Simulation summary

We ran r2SCAN meta-GGA on InLa₂N (#63) and found that its modulus of elasticity in shear is 32 GPa and its Young's modulus E is 84 GPa.

We ran r2SCAN+rVV10 on HgBiCsSe₃ (#63) and found that its modulus of elasticity in shear is 15 GPa and its Young's modulus E is 38 GPa.

We ran r2SCAN meta-GGA on PdBa₃As₂ (#166) and found that its modulus of elasticity in shear is 16 GPa and its Young's modulus E is 42 GPa.

When SbTe (Fm-3m) is calculated with r2SCAN+rVV10, the modulus of elasticity in shear is 13 GPa and the Young's modulus E is 36 GPa.

When Nb₁₄S₅ (#62) is calculated with DFT (PBEsol), the modulus of elasticity in shear is 92 GPa and the Young's modulus E is 239 GPa.

We ran r2SCAN meta-GGA on Sc₆SbSe₃ (#11) and found that its modulus of elasticity in shear is 34 GPa and its Young's modulus E is 87 GPa.

When In₃₁FeO₃₂ (#107) is calculated with r2SCAN meta-GGA, the modulus of elasticity in shear is 27 GPa and the Young's modulus E is 75 GPa.

We ran r2SCAN meta-GGA on TaSc₂N₃ (#62) and found that its modulus of elasticity in shear is 187 GPa and its Young's modulus E is 454 GPa.

We ran r2SCAN meta-GGA on Zn₂Rh₃Sb (#164) and found that its modulus of elasticity in shear is 51 GPa and its Young's modulus E is 139 GPa.

When β-BiFeO3 (Pnma) is calculated with r2SCAN+rVV10, the modulus of elasticity in shear is 74 GPa and the Young's modulus E is 197 GPa.

When Ga₃Cu₅La₂ (#6) is calculated with r2SCAN meta-GGA, the modulus of elasticity in shear is 28 GPa and the Young's modulus E is 76 GPa.

When ZrCu6Si2 (P-3m1) is calculated with r2SCAN meta-GGA, the modulus of elasticity in shear is 57 GPa and the Young's modulus E is 152 GPa.

When Cs₂GeTe₄ (#62) is calculated with r2SCAN+rVV10, the modulus of elasticity in shear is 10 GPa and the Young's modulus E is 26 GPa.

When La3LuCu28O48 (Fm-3) is calculated with r2SCAN+U, the modulus of elasticity in shear is 97 GPa and the Young's modulus E is 251 GPa.

When Co₂CaO₄ (#62) is calculated with r2SCAN meta-GGA, the modulus of elasticity in shear is 130 GPa and the Young's modulus E is 326 GPa.

We ran r2SCAN meta-GGA on sodium ditellurite (#15) and found that its modulus of elasticity in shear is 20 GPa and its Young's modulus E is 50 GPa.